Computed values

We ran r2SCAN+rVV10 with HSE06 band edges on the CaMnO3(010)/Si(100) heterojunction and found that its valence offset (film less substrate) is -1.74 eV and its conduction offset (film less substrate) is -0.942 eV.

When the 2D heterostructure PtTeS/MoTe2 is calculated with r2SCAN+rVV10 (remark: unreliable, as it has next to no gap), the binding energy is 17.3 meV/Å², the spacing is 3.47 Å and the interface dipole is 0.490 eV.

We ran r2SCAN+rVV10 on P63/mmc Mg(0001) on Pnnm Ti2Se(010) and found that its work of separation is 1.53 J/m², its shortest distance across is 2.58 Å and its contact potential is 0.131 eV.

We ran r2SCAN+rVV10 with HSE06 band edges on Li2Se(111) with a Pt(111) overlayer (remark: this method failed a lab check: a barrier's change between two metals on one substrate) and found that its electron barrier is 1.58 eV and its hole barrier is 2.10 eV.

We ran r2SCAN+rVV10 on Cr2AlC(0001) deposited on CaO(100) and found that its shortest distance across is 2.16 Å and its interface dipole is 3.07 eV.

We ran r²SCAN on Ta2Si (P6222) and found that its strain at the best match to ZnO(0001) that keeps its symmetry is 11.6 %, its smallest cell that fits ZnO(0001) within 2% is 63 Å², its strain at the best simple match to ZnO(0001) that keeps its symmetry is 11.6 % and its strain at the best simple match to ZnO(0001) is 11.6 %.

We ran r2SCAN+rVV10 with HSE06 band edges on Pm-3n Nb3Pt(100) on P63mc AlN(10-10), fit 2 (remark: this method failed a lab check: a barrier's change between two metals on one substrate) and found that its electron barrier is 2.58 eV and its hole barrier is 3.07 eV.

When R-3m Bi(01-12) on P212121 As2O5(110) is calculated with r2SCAN+rVV10, the shortest distance across is 2.16 Å and the interface dipole is -1.87 eV.

We ran HSE06 + SOC on the In0.6875Ga0.3125As0.8125P0.1875/InP0.8125As0.1875 heterojunction on InP(001) and found that its electron barrier from the first layer into the second is 0.232 eV, its hole barrier from the first layer into the second is 0.274 eV, its computed first layer's gap is 0.660 eV and its computed second layer's gap is 1.17 eV.

When the Ga2AsP(100) [zincblende (110)]/Ba2ZnO3(001) heterojunction is calculated with r2SCAN+rVV10 with HSE06 band edges, the valence offset (film less substrate) is 2.41 eV and the conduction offset (film less substrate) is -0.302 eV.

When the 2D heterostructure Sb2Te3/GeH is calculated with HSE06 with r2SCAN's spin-orbit shift, the computed lower sheet's gap is 1.95 eV and the computed upper sheet's gap is 0.718 eV.

We ran r2SCAN+rVV10 on Im-3m Ta(110) on P63mc AlN(10-10) and found that its shortest distance across is 2.17 Å and its interface dipole is 1.18 eV.

We ran r2SCAN+rVV10 on Y6CaTe8 (No. 225) and found that its shear modulus is 33 GPa and its Young's modulus is 84 GPa.

We ran r2SCAN+rVV10 with HSE06 band edges on the rhombohedral LaAlO3(10-14)/Ga2AsP(112) [zincblende (110)] heterojunction and found that its valence offset (film less substrate) is -3.84 eV and its conduction offset (film less substrate) is -0.354 eV.

We ran r2SCAN+rVV10 on YGe(001) deposited on AlGaN2(010) [wurtzite (10-10)] and found that its shortest distance across is 2.27 Å and its interface dipole is -1.02 eV.

When Ba2In2O5(100) deposited on CdGeAs2(101) is calculated with r2SCAN+rVV10, the work of separation is 1.33 J/m², the shortest distance across is 1.76 Å and the interface dipole is 0.635 eV.